Computed values

compound  space group  theory  3p-projected electron count per K site in the occupied bands  centroid of the occupied K 3p PDOS (E$_{VBM}$ = 0) [eV]  4d-projected electron count per Rh site in the occupied bands  centroid of the occupied Rh 4d PDOS (E$_{VBM}$ = 0) [eV]  2p-projected electron count per O site in the occupied bands  centroid of the occupied O 2p PDOS (E$_{VBM}$ = 0) [eV]
K2RhO3  P63/mcm  r²SCAN  5.9  -13.29  7.0  -2.85  5.0  -2.94